Relaxed structures from a DFT study of the reaction Ti(OiPr)4 → Ti(OiPr)3* + OiPr* (dissociative adsorption) on bare monoclinic ZrO2(-111)

They can include metastable forms, forms that only their symmetry keeps from distorting, and reference structures, such as a clean host or a free molecule. Many lattices were held, and may come from another functional. Learned potentials proposed many of the starting structures, and made any amorphous part.

A slab (72 O and 36 Zr atoms), relaxed in r2SCAN+rVV10 with the first 36 atoms held:
108
Lattice="11.9703 0 0 -4.9808 11.1149 0 0 0 30" pbc="T T F"
O 8.003 3.232 6
O 2.352 6.937 6
O -3.298 10.642 6
O 10.682 0.442 6.446
O 5.031 4.147 6.446
O -0.619 7.852 6.446
O 4.436 0.532 6.537
O -1.214 4.237 6.537
O 5.106 7.942 6.537
O 8.232 0.659 6.926
Zr 9.528 2.347 6.899
O 2.582 4.364 6.926
Zr 3.877 6.052 6.899
O -3.069 8.069 6.926
Zr -1.773 9.757 6.899
O 1.8 2.027 7.142
O 8.12 5.732 7.142
O 2.47 9.437 7.142
Zr 3.832 2.599 7.155
Zr -1.819 6.304 7.155
Zr 4.501 10.009 7.155
Zr 6.307 0.128 7.431
Zr 0.589 0.353 7.428
Zr 0.657 3.833 7.431
Zr 6.909 4.058 7.428
Zr 6.976 7.538 7.431
Zr 1.258 7.763 7.428
O 5.876 2.143 7.948
O 0.226 5.848 7.948
O 6.546 9.553 7.948
O -0.562 2.257 8.149
O 5.758 5.962 8.149
O 0.108 9.667 8.149
O 8.593 3.098 8.498
O 2.943 6.803 8.498
O -2.708 10.508 8.498
O 3.775 2.955 9.14
O -1.874 6.661 9.14
O 4.446 10.365 9.14
O 6.694 0.216 9.512
O 1.041 3.921 9.511
O 7.362 7.626 9.511
O 0.242 0.302 9.738
O 6.561 4.006 9.739
O 0.912 7.713 9.739
Zr 5.541 2.068 10.052
Zr -0.109 5.775 10.052
Zr 6.213 9.479 10.05
O 4.252 0.471 10.205
O -1.4 4.177 10.206
O 4.921 7.882 10.205
Zr -0.278 2.292 10.29
Zr 6.04 5.996 10.29
Zr 0.395 9.702 10.291
Zr 8.615 3.608 10.52
Zr 2.967 7.314 10.52
Zr -2.683 11.017 10.52
O 9.739 1.723 10.605
O 4.087 5.427 10.605
O -1.561 9.132 10.605
Zr 8.451 0.126 10.759
Zr 2.796 3.829 10.759
Zr -2.852 7.536 10.758
O 1.777 1.892 11.071
O 8.097 5.598 11.071
O 2.449 9.303 11.071
O 7.297 1.978 11.299
O 1.646 5.683 11.298
O -4.002 9.388 11.298
O 4.562 2.943 11.671
O -1.087 6.648 11.671
O 5.235 10.354 11.671
O -0.258 2.797 12.314
O 6.062 6.502 12.314
O 0.415 10.207 12.314
O 8.899 3.642 12.66
O 3.249 7.348 12.661
O -2.4 11.052 12.661
O 8.114 0.051 12.861
O 2.461 3.756 12.861
O -3.187 7.461 12.861
Zr 1.428 1.843 13.381
Zr 7.682 2.066 13.379
Zr 7.749 5.546 13.379
Zr 2.03 5.772 13.379
Zr 2.103 9.252 13.38
Zr -3.615 9.475 13.38
O 0.221 0.165 13.668
Zr 4.506 3.299 13.655
O 6.538 3.871 13.667
Zr -1.144 7.003 13.655
O 0.888 7.576 13.665
Zr 5.179 10.71 13.655
O 5.756 1.536 13.886
Zr -1.193 3.551 13.914
O 0.105 5.241 13.887
Zr 5.13 7.256 13.914
O 6.428 8.945 13.885
Zr -0.519 10.961 13.914
O 9.551 1.663 14.276
O 3.9 5.368 14.276
O -1.748 9.071 14.278
O 3.308 1.75 14.364
O -2.344 5.453 14.364
O 3.979 9.16 14.363
O 0.334 2.666 14.811
O 6.657 6.371 14.81
O 1.008 10.076 14.81

A slab (12 C, 28 H, 76 O, 1 Ti and 36 Zr atoms), relaxed in r2SCAN+rVV10 with the first 36 atoms held:
153
Lattice="11.9703 0 0 -4.9808 11.1149 0 0 0 30" pbc="T T F"
O 8.003 3.232 6
O 2.352 6.937 6
O -3.298 10.642 6
O 10.682 0.442 6.446
O 5.032 4.147 6.446
O -0.619 7.852 6.446
O 4.436 0.532 6.537
O -1.214 4.237 6.537
O 5.106 7.942 6.537
O 8.232 0.659 6.926
Zr 9.528 2.347 6.899
O 2.582 4.364 6.926
Zr 3.877 6.052 6.899
O -3.069 8.069 6.926
Zr -1.773 9.757 6.899
O 1.8 2.027 7.142
O 8.12 5.732 7.142
O 2.47 9.437 7.142
Zr 3.832 2.599 7.155
Zr -1.819 6.304 7.155
Zr 4.501 10.009 7.155
Zr 6.307 0.128 7.431
Zr 0.589 0.353 7.428
Zr 0.657 3.833 7.431
Zr 6.909 4.058 7.428
Zr 6.976 7.538 7.431
Zr 1.258 7.762 7.428
O 5.876 2.143 7.948
O 0.226 5.848 7.948
O 6.546 9.553 7.948
O -0.562 2.257 8.149
O 5.758 5.962 8.149
O 0.108 9.667 8.149
O 8.593 3.098 8.498
O 2.943 6.803 8.498
O -2.708 10.508 8.498
O 3.773 2.953 9.139
O -1.876 6.672 9.14
O 4.451 10.368 9.133
O 6.69 0.217 9.517
O 1.042 3.925 9.512
O 7.371 7.625 9.517
O 0.243 0.3 9.738
O 6.56 4.009 9.734
O 0.913 7.72 9.752
Zr 5.539 2.073 10.05
Zr 6.218 9.473 10.043
Zr -0.119 5.786 10.07
O 4.25 0.473 10.216
O -1.407 4.172 10.179
O 4.923 7.878 10.194
Zr -0.276 2.299 10.278
Zr 6.05 6.001 10.287
Zr 0.385 9.717 10.342
Zr 8.616 3.611 10.517
Zr 2.97 7.29 10.497
Zr -2.681 11.018 10.514
O 9.744 1.723 10.61
O 4.092 5.425 10.593
O -1.562 9.143 10.622
Zr 8.455 0.143 10.734
Zr 2.791 3.841 10.756
Zr -2.827 7.519 10.786
O 1.774 1.898 11.059
O 8.092 5.59 11.076
O 2.475 9.293 11.056
O 7.291 1.982 11.294
O 1.653 5.689 11.305
O -3.991 9.393 11.303
O 5.223 10.334 11.648
O 4.561 2.942 11.673
O -1.117 6.609 11.678
O -0.25 2.847 12.293
O 6.064 6.508 12.313
O 0.467 10.23 12.363
O 2.601 0.001 12.691
O 8.898 3.625 12.652
O 3.273 7.354 12.654
O 8.12 0.054 12.834
O 2.452 3.775 12.849
O -3.228 7.434 12.893
Zr 2.187 9.186 13.23
Zr 1.424 1.87 13.333
Zr 7.671 2.05 13.374
Zr 7.757 5.531 13.371
Zr 2.02 5.784 13.406
Zr -3.609 9.479 13.353
O 0.203 0.191 13.515
O 0.873 7.603 13.513
Zr 4.509 3.326 13.648
O 6.535 3.858 13.649
Zr 5.189 10.739 13.617
Zr -1.151 7.013 13.743
Zr -1.197 3.554 13.902
O 0.129 5.23 13.922
Zr 5.162 7.276 13.915
O 6.454 8.971 13.94
O 5.774 1.506 13.971
O -1.654 9.055 13.985
Zr -0.608 11.021 13.999
O 9.543 1.657 14.28
O 3.297 1.801 14.345
O 3.918 5.345 14.252
O 4.004 9.183 14.292
O -2.36 5.394 14.364
O 0.322 2.63 14.803
O 6.663 6.36 14.82
O 1.14 9.961 14.865
H -3.641 10.716 15.57
H 4.001 7.129 16.015
O -0.763 7.472 16.007
H -3.124 9.037 16.051
O -0.888 10.524 16.081
O 2.055 7.704 16.165
Ti 0.577 8.868 16.238
H 0.124 4.999 16.391
C -3.277 10.068 16.385
H -2.153 6.082 16.536
H 2.371 1.583 16.562
H 3.861 9.55 16.713
C 3.297 7.478 16.798
H 6.297 0.742 16.905
C -1.274 6.539 17.003
C -1.993 10.653 16.968
H -4.081 10.067 17.127
H 2.821 5.428 17.3
C -0.254 5.46 17.306
C 2.769 0.988 17.386
C 3.884 8.727 17.428
H 3.711 1.438 17.709
H 4.923 8.54 17.716
H 7.741 0.271 17.828
C 3.212 6.326 17.784
C 6.698 0.586 17.91
H -0.71 4.68 17.923
H 0.593 5.878 17.853
O 0.829 9.437 17.925
H -1.745 10.063 17.863
H -2.508 7.98 18.05
H 2.059 1.034 18.218
H 4.208 6.101 18.176
C -1.712 7.264 18.26
H 3.318 9.004 18.317
H 6.669 1.538 18.449
H 2.56 6.596 18.62
H -0.873 7.792 18.725
C 0.897 10.659 18.653
H -0.131 11.032 18.752
H -2.097 6.534 18.978
H 2.471 10.035 20.005
C 1.432 10.37 20.045
H 0.835 9.594 20.531
H 6.369 0.16 20.658

A slab (12 C, 28 H, 76 O, 1 Ti and 36 Zr atoms), relaxed in r2SCAN+rVV10 with the first 36 atoms held:
153
Lattice="11.9703 0 0 -4.9808 11.1149 0 0 0 30" pbc="T T F"
O 8.003 3.232 6
O 2.352 6.937 6
O -3.298 10.642 6
O 10.682 0.442 6.446
O 5.032 4.147 6.446
O -0.619 7.852 6.446
O 4.436 0.532 6.537
O -1.214 4.237 6.537
O 5.106 7.942 6.537
O 8.232 0.659 6.926
Zr 9.528 2.347 6.899
O 2.582 4.364 6.926
Zr 3.877 6.052 6.899
O -3.069 8.069 6.926
Zr -1.773 9.757 6.899
O 1.8 2.027 7.142
O 8.12 5.732 7.142
O 2.47 9.437 7.142
Zr 3.832 2.599 7.155
Zr -1.819 6.304 7.155
Zr 4.501 10.009 7.155
Zr 6.307 0.128 7.431
Zr 0.589 0.353 7.428
Zr 0.657 3.833 7.431
Zr 6.909 4.058 7.428
Zr 6.976 7.538 7.431
Zr 1.258 7.762 7.428
O 5.876 2.143 7.948
O 0.226 5.848 7.948
O 6.546 9.553 7.948
O -0.562 2.257 8.149
O 5.758 5.962 8.149
O 0.108 9.667 8.149
O 8.593 3.098 8.498
O 2.943 6.803 8.498
O -2.708 10.508 8.498
O 3.765 2.944 9.139
O -1.882 6.658 9.139
O 4.454 10.361 9.136
O 6.69 0.214 9.517
O 1.041 3.917 9.514
O 7.365 7.623 9.515
O 0.247 0.298 9.741
O 6.561 4.006 9.733
O 0.91 7.721 9.747
Zr 5.537 2.073 10.042
Zr 6.216 9.468 10.05
Zr -0.107 5.785 10.075
O 4.259 0.467 10.247
O -1.397 4.173 10.22
O 4.922 7.878 10.221
Zr -0.27 2.291 10.28
Zr 6.045 5.998 10.283
Zr 0.383 9.716 10.349
Zr 8.618 3.601 10.516
Zr 2.953 7.27 10.497
Zr -2.679 11.014 10.522
O 9.739 1.716 10.577
O 4.088 5.426 10.581
O -1.573 9.143 10.603
Zr 8.464 0.142 10.728
Zr 2.778 3.853 10.771
Zr -2.832 7.523 10.77
O 2.485 9.288 11.035
O 1.783 1.893 11.075
O 8.09 5.582 11.077
O 7.293 1.968 11.297
O 1.644 5.699 11.304
O -3.995 9.389 11.306
O 4.569 2.964 11.647
O -1.094 6.664 11.667
O 5.247 10.354 11.668
O -0.282 2.735 12.307
O 6.061 6.492 12.313
O 0.445 10.114 12.394
O 8.9 3.602 12.645
O 3.203 7.347 12.675
O -2.388 11.081 12.706
O 8.119 0.018 12.836
O 2.43 3.787 12.856
O -3.223 7.417 12.876
Zr 2.193 9.212 13.19
Zr 1.422 1.848 13.351
Zr 7.68 2.021 13.381
Zr 7.738 5.5 13.358
Zr -3.616 9.469 13.369
Zr 2.044 5.762 13.515
Zr 4.534 3.3 13.613
O 0.225 0.159 13.679
O 6.567 3.811 13.693
Zr -1.225 6.965 13.718
O 0.865 7.6 13.746
Zr 5.2 10.702 13.652
O 0.067 5.21 13.775
O 5.788 1.425 13.945
Zr -1.196 3.54 13.891
Zr 5.152 7.238 13.919
O 6.439 8.933 13.924
O 4.053 5.289 14.141
Zr -0.644 11.003 14.108
O -1.758 9.039 14.165
O 9.536 1.619 14.29
O 3.295 1.834 14.281
O 3.987 9.151 14.336
O -2.395 5.376 14.365
O 0.339 2.684 14.809
O 6.672 6.352 14.819
O 1.143 9.748 14.952
O 2.17 6.588 15.621
Ti 0.949 8.125 15.806
O -0.714 7.261 15.939
O -1.056 11.044 16.049
H -2.755 7.293 16.133
H 3.056 4.849 16.212
H 2.041 1.864 16.548
H 4.453 2.639 16.488
H 2.774 10.76 16.545
H 4.754 6.522 16.59
C 2.719 5.774 16.694
H -1.836 5.067 16.821
C -1.883 7.223 16.8
H 5.756 1.549 17.008
C 3.764 0.715 17.203
C 4.74 1.886 17.231
H 0.803 4.936 17.191
H -1.813 9.334 17.163
H 1.643 0.319 17.315
C 3.923 6.461 17.303
C 2.321 1.177 17.35
O 1.403 8.675 17.443
C -1.936 5.895 17.525
H 3.88 9.789 17.536
H 3.658 7.463 17.646
C 3.021 10.466 17.567
C 1.645 5.413 17.699
C -1.887 8.409 17.737
H 9.068 5.798 18.026
H 3.997 0.073 18.073
H 8.283 0.242 18.136
H 4.736 2.371 18.213
H 4.292 5.885 18.157
H 1.292 6.294 18.242
C 1.825 9.79 18.219
H 0.983 10.495 18.232
H 2.176 1.685 18.31
H -1.144 5.829 18.275
H -2.815 8.414 18.316
H 2.052 4.699 18.422
H -1.044 8.351 18.433
H 2.941 8.611 19.644
C 2.108 9.32 19.635
H 1.23 8.829 20.06
H 2.372 10.17 20.27

A slab (12 C, 28 H, 76 O, 1 Ti and 36 Zr atoms), relaxed in r2SCAN+rVV10 with the first 36 atoms held:
153
Lattice="11.9703 0 0 -4.9808 11.1149 0 0 0 30" pbc="T T F"
O 8.003 3.232 6
O 2.352 6.937 6
O -3.298 10.642 6
O 10.682 0.442 6.446
O 5.031 4.147 6.446
O -0.619 7.852 6.446
O 4.436 0.532 6.537
O -1.214 4.237 6.537
O 5.106 7.942 6.537
O 8.232 0.659 6.926
Zr 9.528 2.347 6.899
O 2.582 4.364 6.926
Zr 3.877 6.052 6.899
O -3.069 8.069 6.926
Zr -1.773 9.757 6.899
O 1.8 2.027 7.142
O 8.12 5.732 7.142
O 2.47 9.437 7.142
Zr 3.832 2.599 7.155
Zr -1.819 6.304 7.155
Zr 4.501 10.009 7.155
Zr 6.307 0.128 7.431
Zr 0.589 0.353 7.428
Zr 0.657 3.833 7.431
Zr 6.909 4.058 7.428
Zr 6.976 7.538 7.431
Zr 1.258 7.763 7.428
O 5.876 2.143 7.948
O 0.226 5.848 7.948
O 6.546 9.553 7.948
O -0.562 2.257 8.149
O 5.758 5.962 8.149
O 0.108 9.667 8.149
O 8.593 3.098 8.498
O 2.943 6.803 8.498
O -2.708 10.508 8.498
O 3.765 2.955 9.149
O -1.878 6.644 9.13
O 4.441 10.343 9.139
O 6.69 0.203 9.515
O 1.051 3.91 9.52
O 7.351 7.626 9.51
O 0.251 0.307 9.733
O 6.56 4.012 9.738
O 0.917 7.706 9.738
Zr 6.211 9.475 10.046
Zr 5.524 2.081 10.062
Zr -0.087 5.766 10.054
O 4.257 0.465 10.219
O -1.386 4.175 10.24
Zr -0.271 2.286 10.286
Zr 6.039 5.997 10.313
O 4.922 7.88 10.257
Zr 0.396 9.692 10.285
Zr 8.617 3.607 10.503
Zr 2.963 7.282 10.537
Zr -2.68 11.02 10.512
O 9.728 1.719 10.562
O 4.086 5.424 10.599
O -1.568 9.139 10.577
Zr 8.447 0.128 10.741
Zr -2.851 7.542 10.73
Zr 2.813 3.825 10.811
O 1.785 1.896 11.106
O 8.099 5.6 11.066
O 2.456 9.277 11.089
O 7.3 1.983 11.282
O 1.655 5.677 11.314
O -4.009 9.388 11.291
O -1.094 6.695 11.62
O 4.568 2.938 11.689
O 5.256 10.391 11.659
O -0.3 2.656 12.324
O 0.403 10.142 12.323
O 6.033 6.436 12.353
O 8.907 3.628 12.643
O -2.405 11.021 12.641
O 3.24 7.324 12.75
O 8.102 0.049 12.832
O -3.183 7.457 12.841
O 2.494 3.754 12.944
Zr 1.428 1.824 13.394
Zr 7.678 2.054 13.353
Zr 7.739 5.527 13.353
Zr 2.108 9.231 13.368
Zr -3.606 9.472 13.368
Zr 1.982 5.771 13.481
O 0.019 5.189 13.591
Zr -1.173 6.981 13.601
Zr 5.18 10.752 13.63
O 6.563 3.834 13.689
O 0.848 7.561 13.699
O 0.247 0.154 13.763
O 5.756 1.475 13.845
Zr 4.529 3.215 13.756
Zr -1.214 3.538 13.871
O 6.426 8.957 13.859
Zr -0.533 10.902 13.914
Zr 5.162 7.326 13.985
O 9.529 1.65 14.29
O 3.974 5.344 14.319
O -1.764 9.065 14.297
O 3.988 9.241 14.346
O 3.296 1.64 14.378
O -2.342 5.442 14.381
O 0.336 2.716 14.812
O 6.762 6.407 14.808
O 1.02 10.05 14.828
O 1.922 5.593 15.741
H -0.075 5.936 15.756
H 6.328 2.429 15.945
O 4.741 3.689 16
O 4.494 7.073 16.171
Ti 3.763 5.349 16.28
H 5.61 8.765 16.307
C 0.727 5.894 16.504
H 1.066 8.034 16.455
C 5.769 2.977 16.715
H 7.081 4.681 16.654
H 0.421 3.806 16.919
C 5.097 8.092 17.006
H 3.294 9.269 16.997
H 4.399 1.372 17.139
C 0.849 7.243 17.177
H 6.898 6.973 17.317
C 6.721 3.948 17.382
C 0.387 4.763 17.447
C 5.176 1.945 17.652
H -0.095 7.488 17.675
C 4.017 8.877 17.717
H 7.576 3.407 17.799
H -0.621 4.916 17.846
H 1.637 7.215 17.933
C 6.142 7.483 17.916
H 5.958 1.252 17.976
O 3.587 5.171 18.067
H 6.227 4.482 18.199
H 1.087 4.746 18.279
H 4.468 9.717 18.254
H 3.495 8.247 18.441
H 4.742 2.412 18.536
H 6.623 8.273 18.5
H 5.689 6.77 18.609
H 2.772 2.909 19.008
C 3.684 4.836 19.44
H 4.73 4.544 19.615
C 2.789 3.653 19.804
H 1.763 3.975 19.995
H 2.344 6.388 20.103
H 4.053 6.868 20.125
C 3.362 6.043 20.306
H 3.164 3.181 20.716
H 3.424 5.767 21.362

A slab (12 C, 28 H, 76 O, 1 Ti and 36 Zr atoms), relaxed in r2SCAN+rVV10 with the first 36 atoms held:
153
Lattice="11.9703 0 0 -4.9808 11.1149 0 0 0 30" pbc="T T F"
O 8.003 3.232 6
O 2.352 6.937 6
O -3.298 10.642 6
O 10.682 0.442 6.446
O 5.031 4.147 6.446
O -0.619 7.852 6.446
O 4.436 0.532 6.537
O -1.214 4.237 6.537
O 5.106 7.942 6.537
O 8.232 0.659 6.926
Zr 9.528 2.347 6.899
O 2.582 4.364 6.926
Zr 3.877 6.052 6.899
O -3.069 8.069 6.926
Zr -1.773 9.757 6.899
O 1.8 2.027 7.142
O 8.12 5.732 7.142
O 2.47 9.437 7.142
Zr 3.832 2.599 7.155
Zr -1.819 6.304 7.155
Zr 4.501 10.009 7.155
Zr 6.307 0.128 7.431
Zr 0.589 0.353 7.428
Zr 0.657 3.833 7.431
Zr 6.909 4.058 7.428
Zr 6.976 7.538 7.431
Zr 1.258 7.763 7.428
O 5.876 2.143 7.948
O 0.226 5.848 7.948
O 6.546 9.553 7.948
O -0.562 2.257 8.149
O 5.758 5.962 8.149
O 0.108 9.667 8.149
O 8.593 3.098 8.498
O 2.943 6.803 8.498
O -2.708 10.508 8.498
O -1.878 6.644 9.129
O 4.441 10.343 9.139
O 3.766 2.955 9.151
O 6.691 0.204 9.514
O 1.051 3.908 9.52
O 7.35 7.626 9.509
O 0.252 0.308 9.732
O 6.561 4.01 9.74
O 0.918 7.707 9.738
Zr 6.21 9.475 10.046
Zr 5.524 2.08 10.063
Zr -0.088 5.765 10.053
O 4.258 0.465 10.217
O -1.385 4.174 10.244
Zr -0.271 2.286 10.286
Zr 6.037 5.998 10.314
O 4.922 7.881 10.255
Zr 0.398 9.693 10.285
Zr 8.615 3.603 10.502
Zr 2.963 7.283 10.538
Zr -2.679 11.02 10.51
O 9.725 1.719 10.557
O 4.086 5.423 10.598
O -1.566 9.141 10.578
Zr 8.448 0.128 10.742
Zr -2.85 7.544 10.728
Zr 2.815 3.824 10.813
O 1.786 1.897 11.108
O 8.098 5.599 11.065
O 2.456 9.278 11.089
O 7.298 1.979 11.287
O 1.655 5.676 11.31
O -4.006 9.39 11.287
O -1.094 6.698 11.616
O 4.569 2.932 11.694
O 5.259 10.399 11.657
O -0.305 2.639 12.326
O 0.408 10.153 12.323
O 6.026 6.435 12.352
O 8.905 3.625 12.641
O -2.408 11.022 12.641
O 3.237 7.327 12.747
O 8.104 0.046 12.836
O -3.182 7.456 12.838
O 2.498 3.757 12.948
Zr 7.743 5.522 13.337
Zr 1.429 1.819 13.394
Zr 7.678 2.051 13.358
Zr 2.11 9.23 13.37
Zr -3.604 9.472 13.365
Zr 1.976 5.775 13.474
O 0.015 5.185 13.571
Zr -1.175 6.977 13.597
Zr 5.182 10.745 13.629
O 6.561 3.834 13.681
O 0.842 7.562 13.692
O 0.252 0.146 13.785
Zr 4.533 3.213 13.763
O 6.421 8.946 13.819
O 5.761 1.48 13.876
Zr -1.215 3.532 13.869
Zr -0.531 10.899 13.918
Zr 5.17 7.322 13.998
O 9.529 1.65 14.291
O 3.965 5.366 14.331
O -1.764 9.066 14.296
O 3.297 1.637 14.375
O -2.343 5.438 14.376
O 3.993 9.235 14.354
O 0.337 2.717 14.809
O 6.767 6.397 14.793
O 1.019 10.044 14.828
O 1.891 5.596 15.729
H -0.111 5.897 15.723
H 6.434 2.583 16.007
O 4.739 3.697 16.004
Ti 3.729 5.338 16.279
O 4.536 7.034 16.256
H 6.392 9.11 16.33
C 0.682 5.866 16.479
H 1.014 8.01 16.465
H 6.999 4.917 16.607
C 5.824 3.115 16.75
H 7.084 7.569 16.849
H 3.878 9.564 16.774
H 0.402 3.77 16.877
C 6.396 8.366 17.132
H 4.617 1.402 17.248
C 0.765 7.21 17.168
C 6.68 4.202 17.372
C 0.352 4.722 17.411
C 4.999 7.829 17.381
H -0.203 7.446 17.622
C 5.313 2.088 17.738
C 4.005 8.939 17.661
H 7.564 3.761 17.843
H -0.66 4.859 17.805
H 3.027 8.541 17.933
H 1.513 7.176 17.964
H 6.751 8.854 18.044
H 6.15 1.504 18.132
H 6.123 4.742 18.146
O 3.519 5.173 18.064
H 1.047 4.706 18.248
H 5.04 7.14 18.232
H 4.369 9.558 18.487
H 4.804 2.568 18.575
H 2.847 2.916 19.14
C 3.597 4.933 19.456
H 4.656 4.724 19.677
C 2.77 3.72 19.873
H 1.716 3.978 19.987
H 2.123 6.402 20.025
H 3.776 7.041 19.969
C 3.171 6.172 20.231
H 3.129 3.347 20.837
H 3.275 5.989 21.304

A slab (12 C, 28 H, 76 O, 1 Ti and 36 Zr atoms), relaxed in r2SCAN+rVV10 with the first 36 atoms held:
153
Lattice="11.9703 0 0 -4.9808 11.1149 0 0 0 30" pbc="T T F"
O 8.003 3.232 6
O 2.352 6.937 6
O -3.298 10.642 6
O 10.682 0.442 6.446
O 5.031 4.147 6.446
O -0.619 7.852 6.446
O 4.436 0.532 6.537
O -1.214 4.237 6.537
O 5.106 7.942 6.537
O 8.232 0.659 6.926
Zr 9.528 2.347 6.899
O 2.582 4.364 6.926
Zr 3.877 6.052 6.899
O -3.069 8.069 6.926
Zr -1.773 9.757 6.899
O 1.8 2.027 7.142
O 8.12 5.732 7.142
O 2.47 9.437 7.142
Zr 3.832 2.599 7.155
Zr -1.819 6.304 7.155
Zr 4.501 10.009 7.155
Zr 6.307 0.128 7.431
Zr 0.589 0.353 7.428
Zr 0.657 3.833 7.431
Zr 6.909 4.058 7.428
Zr 6.976 7.538 7.431
Zr 1.258 7.763 7.428
O 5.876 2.143 7.948
O 0.226 5.848 7.948
O 6.546 9.553 7.948
O -0.562 2.257 8.149
O 5.758 5.962 8.149
O 0.108 9.667 8.149
O 8.593 3.098 8.498
O 2.943 6.803 8.498
O -2.708 10.508 8.498
O 3.769 2.972 9.147
O -1.873 6.665 9.126
O 4.449 10.363 9.137
O 6.695 0.207 9.512
O 1.053 3.911 9.517
O 7.353 7.63 9.508
O 0.252 0.312 9.734
O 6.56 4.014 9.739
O 0.916 7.71 9.743
Zr 6.211 9.479 10.046
Zr 5.523 2.081 10.061
Zr -0.087 5.766 10.051
O 4.248 0.467 10.176
O -1.393 4.175 10.201
O 4.915 7.885 10.219
Zr -0.271 2.296 10.286
Zr 6.037 6.004 10.306
Zr 0.398 9.699 10.283
Zr 8.617 3.612 10.502
Zr 2.964 7.288 10.539
Zr -2.677 11.029 10.51
O 9.738 1.723 10.588
O 4.096 5.428 10.624
O -1.556 9.141 10.612
Zr 8.45 0.134 10.739
Zr -2.85 7.545 10.725
Zr 2.814 3.828 10.81
O 1.782 1.903 11.107
O 8.094 5.605 11.062
O 2.462 9.286 11.081
O 7.304 1.983 11.28
O 1.65 5.676 11.306
O -4.005 9.398 11.287
O -1.127 6.637 11.622
O 4.55 2.905 11.686
O 5.251 10.374 11.666
O -0.267 2.756 12.318
O 6.061 6.533 12.335
O 0.443 10.258 12.295
O 8.931 3.639 12.639
O -2.389 11.041 12.64
O 3.271 7.333 12.737
O 8.118 0.066 12.837
O -3.182 7.477 12.839
O 2.501 3.786 12.949
Zr 7.686 2.069 13.348
Zr 7.757 5.542 13.33
Zr 2.121 9.251 13.344
Zr 1.437 1.852 13.39
Zr -3.595 9.492 13.357
O 6.549 3.866 13.537
Zr 1.985 5.806 13.472
O 0.83 7.613 13.484
Zr -1.177 7.004 13.594
Zr 5.181 10.762 13.636
O 0.242 0.183 13.7
O 0.036 5.247 13.733
Zr 4.545 3.235 13.755
O 5.789 1.511 13.922
Zr -1.207 3.564 13.884
O 6.452 8.98 13.91
Zr -0.516 10.93 13.901
Zr 5.196 7.346 13.979
O 9.546 1.67 14.284
O 3.976 5.362 14.325
O -1.751 9.082 14.282
O 3.994 9.231 14.339
O 3.304 1.663 14.374
O -2.358 5.454 14.365
O 0.343 2.717 14.819
O 6.752 6.38 14.801
O 1.007 10.022 14.809
O 2.024 5.995 15.686
H 0.388 7.189 15.704
H 6.847 3.114 15.84
O 4.921 3.747 15.932
H 5.936 9.435 16.191
H -0.075 4.696 16.34
Ti 3.823 5.379 16.259
C 0.945 6.59 16.441
O 4.663 7.012 16.416
H 5.442 1.17 16.47
C 6.072 3.232 16.617
C 0.031 5.534 17.032
H 2.098 8.33 16.981
H 1.483 2.993 17.149
H 6.817 5.185 17.101
C 5.456 9.192 17.14
H 4.426 9.559 17.125
C 5.806 1.869 17.224
H -0.957 5.961 17.225
H 6.509 7.323 17.217
C 5.491 7.695 17.392
H 2.988 2.165 17.549
C 1.47 7.577 17.463
H 6.737 1.459 17.628
C 6.613 4.24 17.612
O 3.288 4.823 17.88
H 0.626 8.092 17.931
H 6.005 9.701 17.937
H 5.079 1.93 18.035
C 2.141 2.708 17.975
H 7.551 3.874 18.038
H 0.425 5.149 17.973
H 2.039 7.059 18.239
H 5.907 4.4 18.431
H 1.589 2.032 18.636
C 2.62 3.924 18.749
C 5.044 7.375 18.804
H 5.005 6.302 18.986
H 4.055 7.796 18.999
H 1.749 4.465 19.148
H 5.751 7.82 19.509
H 4.399 3.025 19.609
C 3.519 3.585 19.928
H 3.849 4.495 20.434
H 2.967 2.974 20.648
